Calculated properties

Crystal & Case & Method & Remark & Energy shift on doping of the lowest component of the split conduction band minimum [eV] & CB-edge spectral weight in the lowest split level [%] & Shift of the second-lowest split CBM level upon doping [eV] & Spectral weight carried by the second-lowest level arising from the conduction-band-edge splitting [%] \\
\hline
ZnO (P63mc) with Ta on 2.78% of the Zn sites (1.2×10²¹ cm⁻³) & periodic array of neutral dopants, at the undoped r2SCAN lattice, site symmetry 3m, no spin-orbit coupling & LAK on r2SCAN geometries & not checked against measurements; its carriers are neither clearly free nor bound; the conduction band edge is ill-defined & -0.607 & 51 & 0.831 & 43 \\